Calculated properties

At the r²SCAN level, an In atom (bonded to 6 O at 2.14 to 2.38 Å) in amorphous InGaZnO4 (defect-free, quenched sample 6) (remark: such values missed their lab check, which had only other elements; a learned potential made the glass) shows a quadrupole coupling C_Q of ¹¹⁵In of -203 MHz and a field-gradient asymmetry η of 0.24.